DFT results

Na$_4$SSe (space group P4/mmm, no. 123), (101) surface plane, t$_{film}$ = 15.3 Å by r2SCAN meta-GGA → electron affinity 1.3 eV
Ge2Si3 (space group C2/m), (001) surface, 16.0 Å film, hydrogen-capped by GGA-PBEsol → electron affinity 3.8 eV
BiAs (space group R3m), (11-20) surface, 8.4 Å film by GGA-PBE → electron affinity 4.3 eV
ZrO$_2$ (zirconium oxide), (010) film, ~10 Å thick, outermost O replaced by Se by r2SCAN meta-GGA → electron affinity 4.6 eV
CSi$_3$ (space group P3m1, no. 156), (11-20) surface plane, t$_{film}$ = 6.7 Å by DFT-LDA → electron affinity 4.6 eV
KInS$_2$ (potassium indium sulfide) (space group R-3m, no. 166), (11-20) surface plane, t$_{film}$ = 7.8 Å by HSE06@PBE → electron affinity 2.5 eV
Si$_2$GeN$_4$ (space group P2$_1$/m, no. 11), (010) surface plane, t$_{film}$ = 5.9 Å by DFT-LDA → electron affinity 4.8 eV
AlB$_3$N$_2$P$_2$ (space group Cm, no. 8), sheet, 1-layer by PBE+D3(BJ) → electron affinity 3.6 eV
Rb$_2$BrI (space group P4/mmm, no. 123), (110) surface plane, t$_{film}$ = 10.6 Å by GGA-PBEsol → electron affinity 1.7 eV
MgGeAs2 (space group Pna21), (010) surface, 4.2 Å film by PBEsol+D3 → electron affinity 4.1 eV
ZnBaPF (space group P4/nmm, no. 129), (100) surface plane, t$_{film}$ = 4.2 Å by GGA-PBE → electron affinity 2.9 eV
Ge$_2$SSe (space group Pmc2$_1$, no. 26), sheet, 1-layer by DFT-LDA → electron affinity 3.7 eV
Bi$_2$SSe$_2$ (space group R-3m, no. 166), sheet, thickness of 3 layers by DFT-LDA → electron affinity 5.4 eV
In6Te5S, sheet by GGA-PBEsol (remark: doubtful) → electron affinity 4.0 eV
ZrSn$_2$PtSe$_8$ (zirconium tin platinum selenide) (space group P2/m, no. 10), sheet, thickness of 2 layers by GGA-PBEsol → electron affinity 5.4 eV
ScPO4 (space group I-4), (100) surface, 8.6 Å film by r2SCAN meta-GGA → electron affinity 3.8 eV